Calculated properties

substrate-free HfO2 film with a thickness of 6 cation layers, cut parallel to the (100) plane of the polar Pca21 crystal, biaxially strained by +3%, bare surfaces, polar axis [001] by one-shot HSE06 on r2SCAN+rVV10 orbitals and geometries (remark: not checked against measurements; it may have no barrier to the lower form; only metastable; the k-mesh can miss a band edge) => ionization energy averaged over both surfaces 8.19 eV, Eea averaged over the two sides 2.46 eV, calculated bandgap energy (counting any surface states) 5.73 eV
free-standing (-111) slab of monoclinic (P21/c) Hf0.5Zr0.5O2 with 5 cation layers, Hf and Zr on alternating planes, each surface covered with 1 H2O per 44 Å² cell by one-shot HSE06 on r2SCAN+rVV10 orbitals and geometries (remark: not checked against measurements; sensitive to the arrangement of H; the k-mesh can miss a band edge) => ionisation energy I measured to the upper of the slab's two vacuum levels 7.74 eV, ionization potential (IP) at the face with the lower vacuum level 7.18 eV, EA (higher-vacuum-level surface) 2.21 eV, electron affinity Eea of the termination with the lower vacuum energy 1.64 eV, calculated bandgap energy (counting any surface states) 5.53 eV
slab model of the antipolar orthorhombic Pbca ZrO2 (011) surface (free-standing, 3 cation layers), hkl relative to a 10.1 Å × 5.3 Å × 5.1 Å cell, unpassivated by r2SCAN+rVV10 (remark: not checked against measurements; the film left that phase as it relaxed, and what it became depends on the search; the k-mesh can miss a band edge) => ionization energy averaged over both surfaces 7.17 eV, Eea averaged over the two sides 2.85 eV, calculated bandgap energy (counting any surface states) 4.31 eV